* reaction IrCp(CO)2* → Ir(cyclo[CCHCHCHCH])(CO)2* + H* on Ir(111) precovered with 5.6 NH per nm², in-plane cell area 1.61 nm²: harmonic transition-state theory on r2SCAN+rVV10//rev-vdW-DF2 (remark: the same calculation in rev-vdW-DF2 missed its lab check on clean surfaces' barriers; the layer has a lower arrangement that the search missed; counts from the reactant's rearranged layer; the top may be too high, as its layer is in a higher form than the reactant's; the search may have missed a lower arrangement of the layer; may be too fast, as any rise to the separated fragments isn't counted) log10 of the reactive uptake coefficient at 300 °C, excluding site blocking by the layer 0.0